Computed values

- Zn2SeTe [R3m], neutral Zn vacancy (next to 1 Se and 3 Te), 28-atom cell: LDA largest spin moment on one atom 0.000 μB
- Sb₄S₄BrI₃ [Pm, monoclinic], neutral iodine antisite on the sulfur site (I_S) (site 3 of 4), supercell size: 24 atoms, reference: pure elements: PBE+D3(BJ) formation energy 1.12 eV
- zirconium, (111)-oriented film, approximately 10 Å thick, with Hf on the outermost Zr sites: RPBE density of states within about 0.2 eV of the Fermi level 1.679 states/eV per atom
- Si₃GeAs₄O₂ [P1, triclinic]: GGA-PBEsol density 4.047 g/cm³, mean distance to the nearest neighbour 1.963 Å, lattice constant a 6.056 Å, lattice constant b 6.079 Å, lattice constant c 6.150 Å, mean distance from Si to its nearest neighbour 1.669 Å
- Y₂ScInF₁₂ [I4̄2m, tetragonal]: HSE03 calculated band gap 7.57 eV
- LaLuRh6B4 [P6/mmm], neutral Rh vacancy, 36-atom cell, from the pure elements: r²SCAN formation energy 2.78 eV
- aluminum monophosphide [Imm2, orthorhombic], biaxially strained by -1% in the (110) plane: rSCAN calculated widest gap near the Fermi level 1.784 eV, calculated gap between filled and empty levels 1.784 eV; vs lab value: unstrained AlP (F-43m): band gap = 2.42 eV (298 K)
- Ti₃Ir₃GeSi₂ [P3, trigonal], neutral iridium antisite on the silicon site (Ir_Si) (next to 6 Ir and 3 Ti), supercell size: 27 atoms, reference: pure elements: GGA-PBEsol formation energy 1.66 eV
- Sn₃S₅Se [P3m1, trigonal], phosphorus substitutional on sulfur (P_S) (site 1 of 5), sublattice concentration 1/20: LDA (remark: doubtful) net spin moment of the cell 0.056 μB, largest spin moment on one atom 0.014 μB
- RbHg₂ [Imma, orthorhombic]: MACE-MPA-0 (machine-learned potential) volume 37.8 Å³/atom
- K₄Na₄SiGe₃As₈ [C2, monoclinic]: GGA-PBE hole mass (harmonic mean over directions) 1.434 m_e, energy of mixing from KNaGeAs2 and KNaSiAs2 in the Ima2 structure 0.547 meV/atom
- HfWO₄ [Pc, monoclinic]: GGA-PBEsol lattice constant a 5.004 Å, lattice constant b 5.011 Å, lattice constant c 5.284 Å, density 10.94 g/cm³, mean distance to the nearest neighbour 2.039 Å, β of the conventional cell 102.5 °
- aluminium antimonide, (110)-oriented film, approximately 8 Å thick, with P on the outermost Sb sites: revPBE work function 5.01 eV
- B1 strontium monosulfide, (0 0 1)-oriented surface, film thickness 14.8 Å: GGA-PBE calculated smallest direct gap 2.379 eV; vs lab value: bulk SrS (NaCl structure, Fm-3m): smallest direct gap = 4.83 eV (2 K, at X)
- beta-cristobalite silicon(IV) oxide [I4̄2d, tetragonal], (1 1 0)-oriented surface, film thickness 8.8 Å: RPBE+D3 electron affinity 3.49 eV; vs lab value: SiO2 (amorphous): electron affinity = 0.9 eV (298 K)
- CaF2-type cobalt disilicide, (1 1 1)-oriented surface, film thickness 12.2 Å: GGA-PBEsol (remark: doubtful: it includes the strain energy of another functional's geometry) surface energy 1.73 J/m2